Crystal; Symmetry; Case; Theory; Remark; Surface energy [J/m²]
Ba₂CaB₂N₄; P2₁/c; (100) facet; r2SCAN+rVV10; may be polar; 0.81
Cu₄Al₃; Cmcm; (710) facet; r²SCAN; -; 1.41
HfNiAl; Imma; (110) facet, without spin polarization; r²SCAN; -; 2.14
La₄Be₂Al₂O₁₁; C2; (110) facet; r²SCAN; -; 1.18
BaSiS₃; Pnma; (011) facet; r²SCAN; -; 0.33
FeMoN2; P63/mmc; (10-10) surface; r²SCAN; -; 2.42
Sr₃SnS₄; Pmmm; (102) facet; r2SCAN+rVV10; -; 0.49
NaCaSbO4; Pbcn; (001) surface; r²SCAN; -; 1.04
titanium monoantimonide (TiSb); P2₁3; (201) facet; r²SCAN; -; 1.09
TmRh₂Ge₂; I4/mmm; (001) facet; r²SCAN; -; 1.25
Be₅Se₃F₁₀; R3̄; (101̄1) facet; r²SCAN; perhaps lowered by a distortion; 0.41
Ag2CdSnSe2S2; Pm; (110) surface; r2SCAN+rVV10; -; 0.46
Cu3MoAsSe3; R3m; (11-20) surface; r²SCAN; -; 0.65
zinc-blende mercuric telluride; -; (100) facet; r2SCAN+rVV10; -; 0.24
Sc₃RuC₄; Immm; (100) facet; r²SCAN; -; 2.26
CsTl₃F₄; P4/nmm; (111) facet; r2SCAN+rVV10; -; 0.21
Sc₂CuSi₂; P4/mbm; (100) facet; r²SCAN; -; 1.60
Ag₈PbMg₁₆CdGa₆S₃₂; P222; (110) facet; r²SCAN; may be polar; 0.58
Mg₄In₃Al₅S₁₆; P1̄; (121) facet; r2SCAN+rVV10; -; 0.70
BaRuSi; P4/nmm; (001) facet; r²SCAN; -; 0.17
GdY₁₇FeGa₅O₃₆; Cm; (010) facet; r²SCAN; -; 1.59
BaHgO₂; P6₃/mcm; (112̄2) facet; r2SCAN+rVV10; -; 0.57
Al14P8Te9; P21; (10-1) surface; r²SCAN; -; 0.33
Ti₆Ru₇Be; R3̄; (213̄4) facet; r²SCAN; -; 2.92